Crystal & Case & Theory & Remark & E$_{tot}$ w.r.t. the polar form [meV per 4-atom cell] \\
\hline
single-layer GeS with the SnS-type structure & at +2% strain along the zigzag axis with the other axis held, in a form that is relaxed from a start with the two planes slid opposite ways, and the metals close together between the chalcogens, on the polar form's lattice & r2SCAN+rVV10 & not checked against measurements & 26.27 \\
SnS-type monolayer PbGeTe$_{2}$ with Ge and Te in the upper half and Pb and Te in the lower half & in a form that is relaxed from a start with the two planes slid opposite ways, and the metals close together between the chalcogens, on the polar form's lattice & DFT-r2SCAN & not checked against measurements & 158.76 \\
SnS-type monolayer SnSiTe$_{2}$ with Si and Te in the upper half and Sn and Te in the lower half & in a form with the polar displacement turned along the zigzag axis, on the polar form's lattice & DFT (LDA) & not checked against measurements & 33.18 \\
SnS-type monolayer Pb$_{2}$STe with Pb and S in the upper half and Pb and Te in the lower half & in a form with the polar displacement along the diagonal, on its own relaxed lattice & DFT-PBEsol & not checked against measurements & 8.99 \\